{"compound": "rhombohedral Li4NI", "space_group": "R-3m", "method": "GGA-PBEsol", "remark": "without LO-TO splitting", "top optical phonon [cm⁻¹]": 646}
{"compound": "orthorhombic Zr3SeS", "space_group": "Cmcm", "method": "r²SCAN+rVV10", "energy of mixing from Zr3Se2 and Zr3S2 in the I4/mmm structure [meV/atom]": 16.11}